First-principles data

compound	space group	case	theory	remark	result
N_O defect in a-In-Ga-Zn-O with a cation ratio of In:Ga:Zn = 1:1:4	-	parent site O, CN = 3: Ga 1.82 Å, Zn 1.90 Å, Zn 1.94 Å, Fermi level: CBM, references: ½N2, ½O2	DD-PBE0	a learned potential made the glass; not checked against measurements, and a related check on crystals missed; a single hole may be bound too weakly; one site in one model	charged-state formation energy (q = 0) 4.52 eV
InGaZnO4 in the amorphous phase	-	O atom (bonded to 2 Ga and 1 Zn; 3.67 Å from the defect) at interstitial H (charge -1; as a hydroxyl; nearest metals Ga at 2.2 Å, Zn at 2.3 Å, Ga at 2.7 Å, Ga at 2.7 Å and In at 3.0 Å)	DFT-r2SCAN	not checked against measurements; a learned potential made the glass; metals trap two of the electrons, and in HSE06 such forms are almost never as stable as charge +1; without the cell's charged background, about 0.2 eV higher per unit of positive charge; with the core hole its sign may differ	initial-state O 1s core-level binding energy shift relative to the O average in the defect-free film -0.39 eV; initial-state O 1s core-level shift (CLS) from the same atom's binding energy in the pristine structure 0.15 eV
bixbyite In2O3	No. 206	vacancy on the In sublattice, charge 0, spin 1/2, on the In site with 6 O at a mean 2.19 Å, about C2 symmetry, nucleus: O with 1 O at 1.31 Å and 1 In at 2.47 Å, with the most spin, mean of 2 alike	DD-PBE0 on HSE06 geometries	-	isotropic ¹⁷O HFCC -46.5 MHz; ¹⁷O axial hyperfine parameter b with A∥ = a + 2b -83.8 MHz; net spin within the atom's Voronoi cell 0.479 electrons
TiN(111) + 1 ML O (next-layer N sites) + 1/3 ML H (on O)	-	butylphosphonic acid adsorbed, supercell area of 0.93 nm²	RPBE//r2SCAN+rVV10	not checked against measurements	adsorption energy for molecular (undissociated) adsorption, negative if favourable -0.68 eV
gas-phase reaction In(tBu)3 → InH(tBu)2 + Me2C=CH2	-	-	ωB97M(2)//PBE0-D3(BJ)	not checked against measurements	heat of reaction at 298 K (ΔH, negative if exothermic) 74.4 kJ mol⁻¹
tin-doped Hf0.5Zr0.5O2 in the polar Pca2_1 phase, Sn on 18.8% of cation sites	-	fully relaxed, single Hf13Zr13Sn6O64 SQS	r2SCAN+rVV10	not checked against measurements	⟨ε_∞⟩ 4.82
EtOH adsorbed on hydroxylated bixbyite Y2O3(111), with 3.1 bridging OH per nm²	-	coverage 0.52 per nm², reacted: split into C2H5O (on Y) and H (on O), 1 O-H bond opened	ωB97M-V//r2SCAN+rVV10	not checked against measurements; other products may be lower	energy of reactive adsorption from the gas phase, negative for exothermic adsorption -1.52 eV
hydroxyl-covered (0001) face of alpha-Al2O3 bearing 15.3 bridged OH groups per square nanometre	-	surface O atom (bonded to H and 2 Al, and to Hf of the adsorbate; donating 2 H bonds to O; level with the adsorbate-free surface's top heavy atom) beside the adsorbed product of the step O-H* + HfBr4 → O-HfBr3* + HBr, coverage 0.73 × 10¹⁴ cm⁻²	PBEsol ΔSCF on r2SCAN+rVV10 geometries	its lab check passed, but had no case like this; the product may have lower forms	O 1s core-electron binding energy (CEBE) from the adsorbate-free substrate's vacuum level on a scale anchored to one measured line 536.26 eV; O 1s binding energy shift relative to the substrate peak 1.92 eV
α-AlF3(01-12), 5c site	-	reaction Al(py)* + pyridine(g) → Al(py)2* (py = pyridine) at a top Al atom (originally bonded to 5 F), cell area 1.92 nm²	RPBE//r2SCAN+rVV10	not checked against measurements; a state may be metastable	reaction energy of the ligand's uptake 1.36 eV
sinoite (Si2N2O)	-	N on the O site complexed with O on the N site, charge 0, C1 symmetry, atom: the defect's O, with 3 Si as neighbours	DFT-r2SCAN	-	Einstein frequency along the stiffest axis (all other atoms fixed) 716 1/cm; single-atom vibrational frequency along the axis of intermediate stiffness with all other atoms frozen 562 1/cm; lowest principal Einstein frequency of the atom with the rest of the lattice held fixed 372 1/cm
Ge(100)-2×1 with the dangling bond of every dimer atom saturated by one H	-	etch step (*Ge)2(*GeH)GeH + HBr(g) → (*Ge)2(*GeH)GeBr + H2(g) (HBr replacing H), in-plane cell area of 1.28 nm²	transition-state theory on r2SCAN+rVV10	this method missed its lab check on barriers; a lower path may exist	log10 of the reaction rate per free site in s⁻¹ from the gas phase at 1 Torr and 25 °C -11.5; log10 of the reaction rate per free site in s⁻¹ from the gas phase at 1 Torr and 250 °C -5.1; log10 of the reaction rate per free site in s⁻¹ from the gas phase at 1 Torr and 600 °C -1.5; log10 of the rate constant in s⁻¹ for reaction from the adsorbed state at 25 °C -5.1; log10 of the rate constant in s⁻¹ for reaction from the adsorbed state at 250 °C 2.6
gaseous IrMe(CO)	-	name: carbonyl(methyl)iridium	ωB97M-V//ωB97X-D3(BJ)	-	Ir-centred 6s character of the orbital holding the additional electron in the structurally relaxed anion 50 %; Ir-centred 5d character of the orbital holding the additional electron in the structurally relaxed anion 44 %; C-centred 2p character of the orbital holding the additional electron in the structurally relaxed anion 4 %; rms radius of the added electron's orbital at the anion equilibrium geometry 1.6 Å
CuAu-I ordered In0.5Ga0.5As	No. 115	vacancy on the As sublattice, In and Ga in alternate (001) planes (the real alloy is mostly random), charge +1, atom: As with 2 Ga at 2.41 to 2.50 Å and 2 In at 2.64 to 2.67 Å, 4.0 Å from the defect	r2SCAN ΔSCF	such values missed their lab check; one k-point can split like atoms by about 0.3 eV	ΔE_B(As 3d) relative to the perfect crystal 0.39 eV; initial-state As 3d binding-energy shift with respect to the pristine crystal 0.40 eV; final-state contribution to the As 3d core-level shift relative to the perfect crystal -0.01 eV
bare (0001) face of beta-Si3N4	-	O atom (in OH; bonded to H, and to Si of the surface; donating an H bond to N) of reacted acetic acid (split into C2H3O (on N and Si) and OH (on Si)), coverage 0.67 × 10¹⁴ cm⁻²	r2SCAN ΔSCF on r2SCAN+rVV10 geometries	its lab check passed, but had no case like this; the surface is metastable, as it has a lower form; other products may be lower	O 1s core-electron binding energy (CEBE) from the adsorbate-free substrate's vacuum level on a scale anchored to one measured line 537.35 eV
Pt(MeCp)Me3 adsorbed on bare monoclinic HfO2(-111)	-	coverage 0.76 per nm², intact	r2SCAN+rVV10	-	net Bader charge of the adsorbate 0.04 e; adsorbate-induced shift of the vacuum level -0.82 eV
Sc_Si in TiSi2(111) (C54 phase, Si termination, depth 4.4 Å)	-	crystal axes a, b, c in order of increasing length	rev-vdW-DF2	this method missed its lab check on pure metals; the clean surface is partly reconstructed	substitution energy of Sc for Si relative to bulk Sc and bulk Si 0.92 eV